{"formula": "ruthenium solute at the Σ5 (210)[001] coincidence-site-lattice symmetric tilt boundary in bcc molybdenum", "case": "solute coverage of one atom per 0.89 nm²", "xc": "DFT (r2SCAN)", "remark": "not checked against measurements; the fracture surfaces are metastable", "segregation energy to the free surface, referenced to a substitutional solute in bulk Mo, most favourable site on either fracture surface (negative favours segregation) [eV]": -1.02}